HSE06-D3(BJ)//r²SCAN+rVV10 predicts that the reaction O-H* + RuCp2 → O-Ru(C5H5)* + CpH (RuCp2 = bis(cyclopentadienyl)ruthenium) at a full inhibitor layer of (dimethylamino)trimethylsilane (bound by SiMe3(NMe2) + H* → SiC3H9* + C2H7N; 2.8 per nm²) on a-SiO2 with an OH site density of 4.1 sites/nm² (supercell area of 1.45 nm²) (remark: not checked against measurements; one patch of a glass that a learned potential made; the slab has a lower form) has a TS energy relative to separated reactants of 3.65 eV, an E_a from the adsorbed state of 4.22 eV, a TS energy on the inhibited surface relative to that on the uninhibited surface, each at its best site of 2.88 eV, a reaction energy from the separated reactants to the adsorbed products of 2.84 eV and a reaction energy to the fully separated products, referenced to the separated reactants of 2.33 eV.
r²SCAN+rVV10 gives the reaction [C7H5O]* + Hf(NMe2)4 → NMe2* + [C7H5O]Hf(NMe2)3* (Hf(NMe2)4 = tetrakis(dimethylamido)hafnium) at a full inhibitor layer of benzaldehyde (bound by benzaldehyde → C7H5O* + ½ H2; 2.0 per nm²) on clean W(110) (supercell area of 1.48 nm²) (remark: not checked against measurements; an unconfirmed saddle) a TS energy relative to separated reactants of -0.10 eV and an E_a from the adsorbed state of 0.86 eV.
optB88-vdW//r²SCAN+rVV10 gives the reaction O-H* + Hf(NMe2)4 → O-Hf(NMe2)3* + HNMe2 (Hf(NMe2)4 = tetrakis(dimethylamido)hafnium) at a full inhibitor layer of aniline (bound by aniline + OH* → C6H6N* + H2O; 4.2 per nm²) on a-HfO2 with an OH site density of 6.7 sites/nm² (supercell area of 1.19 nm²) (remark: not checked against measurements; a surface atom is drawn up, over an unknown barrier; an unconfirmed saddle; one patch of a glass that a learned potential made) a TS energy relative to separated reactants of 1.26 eV, an E_a from the adsorbed state of 2.23 eV and a TS energy on the inhibited surface relative to that on the uninhibited surface, each at its best site of 3.27 eV.
r²SCAN+rVV10 predicts that the reaction N-H* + MoCl5 → N-MoCl4* + HCl at a full inhibitor layer of hexafluoroacetylacetone (enol) (bound by Hhfac + NH2* → C5HO2F6* + NH3; 1.7 per nm²), less one molecule per cell, on a-Si3N4 with 4.3 NH2/nm² and 4.3 NH/nm² (supercell area of 1.16 nm²) (remark: not checked against measurements; its edge-sharing tetrahedra may be unusually reactive; one patch of a glass that a learned potential made; the slab has a lower form) has a TS energy relative to separated reactants of -0.10 eV, an E_a from the adsorbed state of 1.15 eV, a TS energy on the inhibited surface relative to that on the uninhibited surface, each at its best site of 0.89 eV, a reaction energy from the separated reactants to the adsorbed products of -0.61 eV and a reaction energy to the fully separated products, referenced to the separated reactants of -0.36 eV.
optB88-vdW//r²SCAN+rVV10 gives the reaction Ru(EtCp)2 → C14H17Ru* + H* (by C-H scission; Ru(EtCp)2 = bis(ethylcyclopentadienyl)ruthenium) at a full inhibitor layer of trimethylamine (bound by NMe3 → C3H8N* + ½ H2; 3.2 per nm²) on bare Ru(0001) (1.57 nm² cell) (remark: not checked against measurements; an unconfirmed saddle) a TS energy relative to separated reactants of 0.48 eV, an E_a from the adsorbed state of 1.43 eV and a TS energy on the inhibited surface relative to that on the uninhibited surface, each at its best site of 2.16 eV.
r²SCAN on r²SCAN+rVV10 geometries predicts that the reaction Al-O + CH3OH → Al-OCH3 + H-O of one molecule with one Al-O bond in amorphous-phase Al2O3 (one typical site: 1.91 Å bond, attacked Al with 5 O neighbors, leaving O with 4 Al neighbors, angles to the bond 91°, 92° and 156°) (remark: barely checked against measurements; a learned potential made the glass; other bonds change too; probably about 0.2 eV too low, to judge by coupled cluster on molecules; the search is unsure in glasses with a metal; the attacked bond doesn't fully break; includes a lasting rearrangement of the glass) has a relative TS energy ΔE_TS (w.r.t. the gas-phase reactant and guest-free glass) of 4.73 eV.